Calculated properties

compound & space group & system & functional & calculated min. direct gap [eV] \\
\hline
CsBr2 (1 1 0) & I4/mmm, no. 139 & 13.8 Å film & HSE06 hybrid DFT & 3.205 \\